Calculated properties

Task: estimate the RPBE//r2SCAN+rVV10 result for the reaction O-H* + O-Co(C5H5)* → (O)2Co* + CpH (later ligand exchange; following O-H* + CoCp2 → O-Co(C5H5)* + CpH; the grafted Co is bonded to one O and one OH of the surface) on amorphous SiO2 with an areal OH density of 4.1 groups/nm² (1.45 nm² surface cell) (remark: r2SCAN+rVV10 missed its lab check on barriers; a spin crossing wasn't calculated; one patch of a glass that a learned potential made).
Answer: activation energy Ea 1.44 eV, Ea,rev (from adsorbed products) 0.68 eV and effective energy barrier including the desorption step (largest climb from any state to any later state) 1.44 eV

Task: estimate the r2SCAN+rVV10 result for the reaction HfCl4 → HfCl3* + Cl* on unpassivated a-HfO2 slab without adsorbates (1.19 nm² supercell) (remark: this method missed its lab check on barriers; an unconfirmed saddle; one patch of a glass that a learned potential made; other bonds change too; the adsorbed molecule has a nearly broken bond).
Answer: ΔE‡ (from the adsorbed state) 0.03 eV

Q: What does optB88-vdW//r2SCAN+rVV10 give for the reaction O-H* + TiCl4 → O-TiCl3* + HCl on TiN(111) capped by 1 ML O in the next-layer N positions, with one in three O bearing H (0.93 nm² supercell) (remark: r2SCAN+rVV10 missed its lab check on barriers; a structure isn't fully relaxed)?
A: The ΔE‡ (from the adsorbed state) is 0.47 eV and the transition-state level, with the zero of energy at the separated reactants is -0.44 eV.

Q: What does HSE06-D3(BJ)//r2SCAN+rVV10 with a ωB97M-V cluster correction give for the reaction PH2C(CH3)3(g) → PHC(CH3)3* + H* (dissociative adsorption) at the two atoms of one dimer (bare Si and bare Si) on otherwise hydrogen-terminated Si(001) 2x1 surface (2.36 nm² surface cell) (remark: r2SCAN+rVV10 missed its lab check on barriers)?
A: The transition-state energy relative to the adsorbed state is 0.90 eV, the ΔE‡ measured from the infinitely separated reactants is -0.76 eV and the barrier for the reverse reaction is 1.94 eV.